{"formula": "PbIr2", "sg": "No. 62", "xc": "DFT-LDA", "computed E_gap [eV]": 0.00}
{"formula": "Bi3La4Te", "sg": "No. 65", "xc": "rVV10", "electronic density of states near the Fermi level (within about 0.4 eV) [states/eV per atom]": 0.381}
{"formula": "Al4GaSc3N8", "sg": "No. 8", "case": "under biaxial strain of +2% in the (010) plane, other dimensions fixed", "xc": "r2SCAN meta-GGA", "conduction-band effective mass [m0]": 0.33}
{"formula": "Pb3Hg2Se5", "sg": "R-3m", "xc": "r2SCAN meta-GGA", "E_form [eV atom⁻¹]": -0.44}